First-principles data

Crystal, Symmetry, Case, Method, Result
β-mercury(II) chromate, -, -, r2SCAN, isochoric specific heat at 298 K 0.358 J/(g K)
matsubaraite (Sr4Ti5Si4O22), C2/m, T = 600 K, r2SCAN, lattice thermal conductivity 2.5 W/(m K); isotopically pure lattice thermal conductivity 2.5 W/(m K); lattice thermal conductivity in 100 nm grains 2.3 W/(m K); lattice thermal diffusivity 0.83 mm²/s; isochoric heat capacity 3.06 MJ/(m³ K); heat capacity weighted anharmonic linewidth percent of frequency 5.5
rock-salt zirconium(III) nitride, Fm-3m, -, r2SCAN, mean linear thermal expansion (1000 K) 8.3 ppm/K; mean linear thermal expansion (1300 K) 8.4 ppm/K
tetragonal SrCu2SiS4, I-42m, -, r2SCAN, isochoric specific heat at 298 K 0.480 J/(g K)